Calculated properties

At the r2SCAN+D3(BJ)-ATM level, Ca₃SeC₃ [P6̄m2] shows an average electron effective mass of 1.19 m_0. At the DFT-r2SCAN level, BiGaO3 [Pmc21] shows an average electron effective mass of 0.43 m_0. At the r2SCAN+rVV10 level, a sheet of WMoS3Te [Pm] (2 layers) shows an average electron effective mass of 0.60 m_0. According to DFT-r2SCAN, wolframite-type InVO4 [P2/c] has an average electron effective mass of 2.83 m_0. According to r2SCAN+rVV10, In₃AsS₃ [Cm] has an average electron effective mass of 0.14 m_0. At the DFT-r2SCAN level, LaLu7Si8O28 [P1] shows an average electron effective mass of 0.51 m_0. According to MS0, a freestanding sheet of ThNAt [P4/nmm] (1-layer slab) has an average electron effective mass of 0.55 m_0. At the TM level, LuBiO₄ [C2/c] shows an average electron effective mass of 0.27 m_0. According to DFT (LDA), a sheet of W2Mo3S9Se [Cm] (2 layers) has an average electron effective mass of 0.42 m_0. At the TASK level, CsTlTe [P3m1] (remark: doubtful) shows an average electron effective mass of 1.02 m_0. At the DFT-HSE06 level, BiAsTe3 [P21/m] shows an average electron effective mass of 0.18 m_0. At the MS-PBEl level, Cs2AgAs [Cmcm] (remark: doubtful) shows an average electron effective mass of 0.34 m_0. At the DFT-PBEsol level, Ga₂AlPAs₂ [Imm2] (remark: doubtful) shows an average electron effective mass of 0.08 m_0. At the PBEsol+D3 level, InAl₂As₃ [Pmn2₁] shows an average electron effective mass of 0.07 m_0. According to DFT (LDA), a freestanding sheet of CaBi₂O₄ [R3̄m] (1-layer slab) has an average electron effective mass of 2.08 m_0. According to r2SCAN+SOC, GaAl₂P₂Sb [Cm] (remark: doubtful) has an average electron effective mass of 0.36 m_0. At the r2SCAN+D3(BJ) level, a freestanding sheet of HfZr₂TiS₈ [Pm] (2L) (remark: doubtful) shows an average electron effective mass of 0.63 m_0. According to GLLB-SC, SrCaSi [F4̄3m] has an average electron effective mass of 0.52 m_0. At the mBEEF level, Zn₄Cd₆SeSTe₈ [P1] shows an average electron effective mass of 0.11 m_0. According to vdW-DF, RbAg₂AuSe₂ [C2/m] (remark: doubtful: it relaxed to a cell whose proportions differ from the given one's by over 8%) has an average electron effective mass of 0.36 m_0. According to r2SCAN+D3(BJ), ScSeCl [Pmmn] has an average electron effective mass of 1.97 m_0. According to rVV10, a freestanding sheet of LaH₂I [R3̄m] (2L) has an average electron effective mass of 1.55 m_0. At the DFT-r2SCAN level, BaSrCa4P4 [C2/m] (remark: doubtful) shows an average electron effective mass of 0.66 m_0. At the DFT-PBEsol level, Ba₂SnGeO₆ [P2₁] shows an average electron effective mass of 0.43 m_0. At the DFT-r2SCAN level, Na₃LiO₄ [Cm] shows an average electron effective mass of 0.98 m_0. At the PBEsol+SOC level, CrAlF6 [R-3] shows an average electron effective mass of 2.60 m_0. At the DFT-PBEsol level, Mg2C [Fm-3m] shows an average electron effective mass of 0.26 m_0. At the DFT-PBEsol level, HfSi₆C₇ [Imm2] shows an average electron effective mass of 0.37 m_0. At the MS-PBEl level, InAl2PSb2 [Imm2] (remark: doubtful) shows an average electron effective mass of 0.21 m_0. At the rev-vdW-DF2 level, ZrPtSe₄ [C2/m] (remark: doubtful) shows an average electron effective mass of 0.51 m_0. According to DFT-PBEsol, FrCdI₃ [C2/m] has an average electron effective mass of 0.29 m_0. According to rVV10, a sheet of Hf2Zr2SnS10 [C2/m] (2 layers) has an average electron effective mass of 0.47 m_0.